PBEsol predicts that Ruddlesden-Popper Sr₂HfO₄ (space group I4/mmm) (remark: doubtful) has a lowest zone-centre optic mode frequency (negative when imaginary) of 45.94 cm-1.
In experiments on unstrained SrTiO3 (Pm-3m), the electronic permittivity is 6.1 (refractive index squared). PBEsol predicts that cubic SrTiO3 (space group Pm-3m) (+3% biaxial strain in the (001) plane, other dimensions held) has a lowest zone-centre optic mode frequency (negative when imaginary) of -227.8 cm-1 and an average ε∞ of 6.478.
PBE gives TaNbP₂ (space group Imm2) (uniaxially strained by -0.5% along [100]) (remark: doubtful: the k-mesh, or the interpolation on it, may be too coarse) a lowest zone-centre optic mode frequency (negative when imaginary) of 156.6 cm-1.
r2SCAN gives delta-yttrium(II) hydride (space group Fm3̄m) (remark: doubtful) a lowest zone-centre optic mode frequency (negative when imaginary) of 923.9 cm-1.
LDA predicts that AgGaTe2 (space group I-42d) has a lowest zone-centre optic mode frequency (negative when imaginary) of 32.08 cm-1.
PBE predicts that InAlO₃ (space group P6₃/mmc) (external pressure of 6 GPa) has a lowest zone-centre optic mode frequency (negative when imaginary) of 92.10 cm-1, an average ε∞ of 3.888, an orientationally averaged refractive index in the long-wavelength limit of 1.972 and a birefringence Δn (ne − no) of -0.053.
PBEsol+U predicts that Ba₂SnZrO₆ (space group P4/mmm) has a lowest zone-centre optic mode frequency (negative when imaginary) of 83.47 cm-1.
GFN1-xTB (tight binding) predicts that In₄P₃As (space group Amm2) has a lowest zone-centre optic mode frequency (negative when imaginary) of 29.16 cm-1.
MEAM (force field) predicts that titanium monoaluminide (TiAl) (space group P6̄m2) (external pressure of 8 GPa) has a lowest zone-centre optic mode frequency (negative when imaginary) of 240.5 cm-1.
SevenNet-l3i5 (machine-learned potential) gives Y₃Sc₂InN₆ (space group Cm) a lowest zone-centre optic mode frequency (negative when imaginary) of 100.8 cm-1.
GFN1-xTB (tight binding) gives WMoSe₄ (space group P6̄m2) ((0001) in-plane biaxial strain of +2.25%, no out-of-plane cell relaxation) a lowest zone-centre optic mode frequency (negative when imaginary) of 15.67 cm-1.
PBEsol gives Ta₂WMoC₄ (space group Amm2) a lowest zone-centre optic mode frequency (negative when imaginary) of 131.8 cm-1.
PBE+D3(BJ) predicts that a 2D sheet of germanium(IV) selenide (GeSe₂) has a lowest zone-centre optic mode frequency (negative when imaginary) of 99.03 cm-1.
PBEsol gives hafnium zirconate (HfZrO₄) (space group P4̄m2) (uniaxially strained by +1.6% along [110]) a lowest zone-centre optic mode frequency (negative when imaginary) of 77.59 cm-1, an average ε∞ of 5.374 and an orientationally averaged refractive index in the long-wavelength limit of 2.318.
PBEsol predicts that YLuAl2O6 (space group P-3m1) (-3.6% biaxial strain in the (0001) plane, other dimensions held) has a lowest zone-centre optic mode frequency (negative when imaginary) of 98.28 cm-1.
EAM (force field) predicts that Ti₂CoCu (space group P4mm) has a lowest zone-centre optic mode frequency (negative when imaginary) of 173.2 cm-1.
PET-OMAD-S (machine-learned potential) predicts that zinc-blende CdTe (space group F-43m) (+1.2% biaxial strain in the (001) plane) has a lowest zone-centre optic mode frequency (negative when imaginary) of 140.6 cm-1.
PBEsol predicts that HgZnS₂ (space group P3m1) ((0001)-plane biaxial strain: -1.2%) has a lowest zone-centre optic mode frequency (negative when imaginary) of 34.31 cm-1.
GFN1-xTB (tight binding) predicts that In₂PAs (space group P4̄m2) has a lowest zone-centre optic mode frequency (negative when imaginary) of 33.23 cm-1.
SevenNet-0 (machine-learned potential) predicts that TaNbS₅ (space group I4mm) has a lowest zone-centre optic mode frequency (negative when imaginary) of -93.69 cm-1.
MACE-MPA-0 (machine-learned potential) predicts that CrZr₂N₃ (space group I4/mmm) has a lowest zone-centre optic mode frequency (negative when imaginary) of 131.1 cm-1.
SevenNet-0+D3(BJ) (machine-learned potential) gives TiSnS₄ (space group P3̄m1) ((0001)-plane biaxial strain: -0.8%) a lowest zone-centre optic mode frequency (negative when imaginary) of 33.05 cm-1.
PBEsol gives Y₃AlP₄ (space group Pm3̄m) a lowest zone-centre optic mode frequency (negative when imaginary) of -132.4 cm-1.
r²SCAN+D3(BJ)-ATM predicts that AlGaSb₂ (space group P3m1) has a lowest zone-centre optic mode frequency (negative when imaginary) of 45.82 cm-1.